| formula | space group | method | remark | Pugh ratio (K/G) | vl [km s⁻¹] | vt [km s⁻¹] | Debye sound velocity vD [km s⁻¹] | T_Debye [K] | amorphous limit of the lattice thermal conductivity [W m-1 K-1] |
|---|---|---|---|---|---|---|---|---|---|
| SrY₂GeN₄ | Cmcm | r2SCAN | - | 1.56 | 6.76 | 3.97 | 4.40 | 533 | 1.4 |
| La₂Fe₂B₂C | C2/m | r2SCAN | metallic, and in good metals electrons carry most of the heat | 2.10 | 4.88 | 2.63 | 2.94 | 352 | 0.91 |
| CaAg₂RuF₈ | P2/m | r2SCAN | - | 2.15 | 3.25 | 1.74 | 1.95 | 238 | 0.63 |
| HfMnAs₂ | P3̄m1 | r2SCAN | metallic, and in good metals electrons carry most of the heat | 1.48 | 4.49 | 2.68 | 2.96 | 331 | 0.77 |
| BaAlSiF | P4/nmm | r2SCAN | - | 1.78 | 4.89 | 2.77 | 3.08 | 328 | 0.74 |
| K₂RuONCl₅ (potassium pentachloronitrosylruthenate(II)) | Pnma | r2SCAN | - | 2.40 | 3.01 | 1.56 | 1.74 | 180 | 0.41 |
| Ni₅HfO₄(BO₃)₂ | Pnma | r²SCAN+U | - | 2.22 | 6.82 | 3.62 | 4.04 | 563 | 1.7 |
| La₄SnPSe₂ | P2/m | r²SCAN+rVV10 | metallic, and in good metals electrons carry most of the heat | 1.74 | 4.42 | 2.52 | 2.80 | 268 | 0.55 |